Formula & Space group & System & Theory & Remark & Result \\
\hline
otherwise hydrogen-covered silicon (001)-(2×1) surface & - & reaction Cl* + H* → HCl(g) (recombinative desorption; both atoms leave one Si atom) with both atoms from the first of two neighbouring top atoms that aren't dimerised (SiH-Cl and SiH-H), 2.36 nm² supercell & r2SCAN+rVV10 & not checked against measurements & reaction energy ΔE_r to the isolated products 2.48 eV; ΔE_rxn (adsorbed products, before desorption) 2.18 eV; desorption energy of the volatile product 0.30 eV \\
amorphous SiO2 with 4.1 OH per nm² & - & reaction O-H* + HfCp2Cl2 → O-Hf(C5H5)2Cl* + HCl (HfCp2Cl2 = dichlorobis(cyclopentadienyl)hafnium), 1.45 nm² cell & rev-vdW-DF2//r2SCAN+rVV10 & r2SCAN+rVV10 missed its lab check on barriers; a lower path may exist; one patch of a glass that a learned potential made; the adsorbed and transition states count from slightly different forms of the surface; the slab has a lower form & E_a from the adsorbed state 0.93 eV \\
InGaZnO4 in the amorphous phase & - & O atom (neighbours Zn at 1.89 Å (which has 4 O), Zn at 2.03 Å (4 O), Zn at 2.04 Å (3 O), In at 2.45 Å (6 O); 2.59 Å from the defect) at an O vacancy (charge 0; the missing O was bonded to 1 In and 3 Zn; nearest metals Zn at 1.6 Å, Zn at 1.8 Å, In at 1.9 Å, Zn at 2.5 Å and Ga at 3.3 Å) & r2SCAN ΔSCF & not checked against measurements; a learned potential made the glass & O 1s chemical shift in binding energy, referenced to the average of all O sites in the defect-free film -0.46 eV \\
Pbcn HfO2 (110) slab in vacuum (2 cation layers) & - & indices defined for lattice constants 4.9, 5.7, 5.2 Å, nothing adsorbed & LDA on r2SCAN+rVV10 geometries & not checked against measurements & E_surf (mean of both faces) 1.53 J m-2; energy with respect to the bulk monoclinic (P21/c) phase 1121.2 meV per cation; E(parent bulk) − E(monoclinic P21/c bulk) 184.9 meV per cation; size of the vacuum-level shift from one face to the other 0.00 eV \\
reaction Cu(hfac)(vtms)* → Cu(CF3C(O)CC(CF3)O)(vtms)* + H* on Al-terminated θ-CuAl2(001) precovered with 5.5 CH3 per nm² & - & 1.83 nm² cell, hfac: hexafluoroacetylacetonate, vtms: vinyltrimethylsilane, SiC5H12 & harmonic transition-state theory on RPBE//rev-vdW-DF2 & the surface itself rearranges; the layer rearranges into a higher form than its reference, and a lower one may exist; it may split as it lands; may be too fast, as any rise to the separated fragments isn't counted; the reactant is unbound in this method, so this means little & log10 of the forward rate constant in s⁻¹ at 200 °C -7.0; log10 of the forward rate constant in s⁻¹ at 300 °C -3.4; log10 of the forward rate constant in s⁻¹ at 400 °C -0.8 \\
4H-SiC & P63mc & Y on Si's site, 4H polytype, charge 0, spin 1/2, on the quasi-cubic site of Si, about Cs symmetry, nucleus: C with 4 Si at 1.86 to 1.90 Å, 2.72 Å from the atom with the most spin, mean of 2 alike & r2SCAN on HSE06 geometries & - & N↑ − N↓ in the atom's Voronoi cell 0.059 electrons \\
EtCp/Ru(10-15) & - & supercell area of 1.69 nm² & RPBE//rev-vdW-DF2 & not checked against measurements; a forced packing, past saturation & integral formation energy per adsorbate at 4.7 nm⁻², CH4(g)/H2(g) references 8.63 eV \\
amorphous In-Ga-Zn oxide (In:Ga:Zn = 1:3:2) & - & 36 Ga atoms, defect-free, quenched sample 5 & LAK on r2SCAN geometries & such values missed their lab check; a learned potential made the glass & ⁷¹Ga C_Q magnitude averaged over all sites 14.9 MHz; mean absolute ⁷¹Ga C_Q of the 28 GaO4 sites 15.5 MHz; mean absolute ⁷¹Ga C_Q of the 7 GaO5 sites 13.2 MHz \\
O2 adsorbed on Co(0001), with a full layer of H in fcc hollows & - & coverage 1.19 per nm², intact & vdW-DF2 & not checked against measurements; at best metastable, as a reacted form is lower in r2SCAN+rVV10 & binding energy to the surface (negative if bound) -0.13 eV \\
aqueous Ga(OH)2(H2O)-AsH2 + H3PO4 reaction (Ga–As cleavage, GaAs cluster model) & - & pathway with the entering group first bound to the metal, at 1 M etchant with 3 more explicit waters & ωB97M-V/C-PCM//B3LYP-D4 & this method missed its lab check; includes the metal's uptake of water; the metal may hold too few waters & free energy of the pre-reaction complex with respect to the isolated reactants at 25 °C -17.9 kJ mol⁻¹; ΔG‡(TS1) vs. separated reactants (Ga–O formation, 25 °C) 9.2 kJ mol⁻¹; G(first intermediate) − G(separated reactants) at 25 °C (intermediate with the bond intact and a new non-water group on the metal) -45.7 kJ mol⁻¹; Gibbs energy ΔG at 25 °C of transition state 2 (2 hydrogen transfers) referenced to infinitely separated reactants 36.2 kJ mol⁻¹; Gibbs free energy of the second intermediate (bond intact, new non-water ligand on the metal) relative to the separated reactants at 25 °C 33.6 kJ mol⁻¹; Gibbs free energy change from the separated reactants to the product complex at 25 °C -22.1 kJ mol⁻¹ \\
α-AlF3(01-12) at its fivefold site & - & reaction Al* + F* + HNMe2(g) → Al(NMe2)* + HF(g) at a top Al atom (originally bonded to 5 F), 1.92 nm² cell & rev-vdW-DF2//r2SCAN+rVV10 & not checked against measurements; a state may be metastable & energy change on ligand uptake 1.16 eV \\
w-AlN & - & Si–vacancy defect pair (SiAl–VN), in the q = 0 charge state & r²SCAN & the vacancy's electrons may be shared out unevenly & mean QTAIM charge q(N) of 3 atoms 3.2 Å from the centre of the defect -2.39 e; mean QTAIM charge q(Al) of 3 atoms 3.2 Å from the centre of the defect 2.40 e; Bader charge of one Al atom 4.0 Å from the defect center 2.40 e; mean QTAIM charge q(N) of 2 atoms 4.0 Å from the centre of the defect -2.42 e \\
bare α-Al2O3(0001) & - & reaction HfCl4 → HfCl3* + Cl* (dissociative adsorption), 1.37 nm² cell & r2SCAN+rVV10 & not checked against measurements & reactant adsorption energy (negative if bound) -4.37 eV; reaction energy ΔE, separated reactants → product -4.13 eV; reaction energy ΔE, separated reactants → product, at the most favorable site found -4.51 eV \\
H transfer from adsorbed SiHOC(CH3)(CHC(CH3)(O)) to the Si-terminated PtSi(011) surface (lattice constants b < a < c) to give SiOC(CH3)(CHC(CH3)(O))* and H* & - & - & rev-vdW-DF2 & this method missed its lab check & transition-state energy relative to the adsorbed reactant 0.56 eV \\
a free-standing (001) film of 6 cation layers cut from polar orthorhombic (Pca21) ZrO2 & - & polar axis c, with 1 × (O added as a peroxide) on each face per 27 Å² cell, faces named by its polarization as cut & HSE06 on r2SCAN+rVV10 geometries & not checked against measurements & E(parent bulk) − E(monoclinic P21/c bulk) 62.7 meV per cation \\
pristine Mo(110) & - & reaction MoO2Cl2 → MoO2Cl* + Cl* at a full inhibitor layer of butanal (bound by butanal → C4H7O* + ½ H2; 5.9 per nm²), less one molecule per cell,, surface cell area 1.54 nm² & rev-vdW-DF2//r2SCAN+rVV10 & not checked against measurements; the top may be a constrained point on the way into the layer & ΔE_TS (vs. separated reactants) -0.45 eV \\
a-Si3N4 with 4.3 NH2/nm² and 4.3 NH/nm² & - & dicarbonyl(methylcyclopentadienyl)(nitrosyl)molybdenum adsorbed on a full inhibitor layer of acetylacetone (enol) (bound by Hacac + NH2* → C5H7O2* + NH3; 3.4 per nm²), less one molecule per cell,, surface cell area 1.16 nm² & rev-vdW-DF2//r2SCAN+rVV10 & not checked against measurements; one patch of a glass that a learned potential made; the slab has a lower form & molecular adsorption energy (negative if bound) -0.73 eV \\
the gas-phase reaction MoHCp(CO)3 → MoHCp(CO)2 + CO & - & - & a collision-limit estimate on ωB97M-V//PBE0-D3(BJ) with Lindemann falloff & not checked against measurements; a ground state's spin is unsure & upper bound on the rate constant as log10(k/s⁻¹), 300 °C, 100 Pa N2 -0.5 \\
bare Cu(111) surface & - & surface Cu atom (bonded to 9 Cu, and to Ge of the adsorbate; level with the adsorbate-free surface's top heavy atom; one of 3 alike) beside reacted GeCl2 (split into Ge (on Cu) and 2 × Cl (on Cu)), at a coverage of 1.14/nm² & r2SCAN+rVV10 & other products may be lower & min. Cu-Cu bond distance 2.47 Å; maximum bond distance r_max(Cu–Cu) 2.62 Å; Cu–Ge bond length to the adsorbate 2.36 Å \\
fragmentation (CH3)3CN(a) → CH3C(CH3)N(a) + CH3(a) on (10-11)-oriented ε-TaN with nitrogen termination & - & - & rev-vdW-DF2 & this method missed its lab check & transition-state energy relative to the adsorbed reactant 1.09 eV \\